Q: What does r2SCAN give for the (110) surface of Cs2TaBr2I4 [C2/m] (12.9 Å film)?
A: The density of states within about 0.2 eV of the Fermi energy is 0.976 states/eV per atom.

Q: What does r2SCAN+D3(BJ) give for intermetallic ScAgGa [P-62m]?
A: The density of states within about 0.2 eV of the Fermi energy is 0.390 states/eV per atom.

Task: estimate the PBEsol result for the (010) surface of Ga5PSb4 [Imm2] (10.6 Å film).
Answer: ionisation energy 4.5 eV

Q: What does HSE06 give for the (1 0 0) face of FMnO$_3$Sr$_2$ [P4/nmm] (thickness t = 9.5 Å) (remark: not the ground state; doubtful: it includes the strain energy of another functional's geometry)?
A: The E$_{surf}$ is 0.8 J m-2.

Task: estimate the r2SCAN result for intermetallic TiNbRu$_2$ [P4/mmm].
Answer: mean atomic volume 15 A^3/atom

Task: estimate the r2SCAN+D4 result for infinite-layer CuO$_2$Sr.
Answer: density of states within about 0.4 eV of the Fermi energy 0.185 states/eV per atom

Task: estimate the PBEsol result for phosphorus-site antimony in AsHfPZr [P6$_3$mc] (1-in-8 replacement).
Answer: ΔE$_{sub}$ 2.7 eV

Task: estimate the optB88-vdW result for S substituting for N (site 2 of 2) in Zn3N2 [Ia-3] (1 in 16) (remark: doubtful: it includes the strain energy of another functional's geometry).
Answer: ΔE$_{sub}$ 0.1 eV

Task: estimate the HSE06 result for the (110) surface of MgLa4Cu [P4/mmm] (10.4 Å film) (remark: doubtful: it includes the strain energy of another functional's geometry).
Answer: E$_{surf}$ 0.7 J m-2

Task: estimate the LDA result for selenium-site tellurium (site 1 of 3) in As$_3$La$_8$Se$_5$ [R-3m] (1-in-10 replacement).
Answer: density of states within about 0.4 eV of the Fermi energy 0.429 states/eV per atom

Task: estimate the r2SCAN result for the (010) surface of WCo5Pt6 [Cmmm] (5.7 Å film).
Answer: calculated bandgap 0.0 eV

Task: estimate the optB88-vdW result for the mercury antimonide HgSb$_2$ [P-3m1].
Answer: density of states within about 0.4 eV of the Fermi energy 0.346 states/eV per atom

Task: estimate the HSE06+D3(BJ) result for a two-dimensional crystal of nickel tantalum sulfide NiTa$_2$S$_6$ [C2/m] (number of layers: 1) (remark: doubtful).
Answer: calculated min. direct gap 0.773 eV

Task: estimate the HISS+SOC result for the (11-20) surface of KBrF6 [R-3m] (11.5 Å film).
Answer: electron affinity (EA) 4.0 eV

Task: estimate the optPBE-vdW result for the (1 1 0) face of GeSi$_3$Ti$_2$ [Pmm2] (thickness t = 4.5 Å).
Answer: workfunction 4.1 eV

Q: What does r2SCAN+rVV10 give for HHf$_6$O$_{17}$Sr$_6$ [I422] (remark: doubtful: the moment doesn't fit the electron count, so bands are partly filled on this k-mesh)?
A: The calculated width of the largest electronic gap close to E$_F$ is 4.431 eV and the calculated E$_{LUMO}$ − E$_{HOMO}$ is 0.000 eV.